DFT results

According to r2SCAN, a (110)-oriented surface of LiBe₄H₅(BH₄)₄ in I4 (remark: perhaps lowered by a distortion) has a surface energy of 0.1 J/m².
According to r2SCAN, the strontium magnesium oxide SrMg₄O₅ in R3̄m has a density of 4.08 g/cm³, an energy above competing phases of 227 meV/atom and a cohesive energy of 5.03 eV/atom.